Calculated properties

rhombohedral CoO2Pt in R-3m, No. 166, at 5 GPa by LAK -> density of states N(E) averaged over approximately EF ± 0.2 eV 0.112 states/eV per atom
trigonal CsIO6Pb in P312, No. 149, on the lattice of CsGeO6I by PBE0+SOC (remark: without LO-TO splitting) -> top zone-centre optical mode 755 1/cm
trigonal F6GaInMn in P312, No. 149, +3% biaxial strain in the (0001) plane, other dimensions held by PBEsol+U -> magnetization M 0.6 Bohr magnetons per atom
cubic AlAuZr in F-43m, No. 216 by PBEsol -> average electron effective mass 0.29 m_e
SnGeSi4 in I-4m2, -1.5% biaxial strain in the (001) plane by PBEsol (remark: doubtful: the gap is so narrow that the bands may be crossed or inverted) -> theoretical bandgap 0.1 eV
orthorhombic Au4LaPd6Sr in Immm, No. 71 by PBEsol -> enthalpy of formation -0.5 eV atom⁻¹
Mg2AgInSe4 in I-42m by HSE06 -> theoretical Eg (direct) 2.180 eV
Ba3NiO4 in R-3c, +1.2% uniaxial strain along [11-20] by r2SCAN+rVV10 -> largest on-site spin moment 1.375 μ_B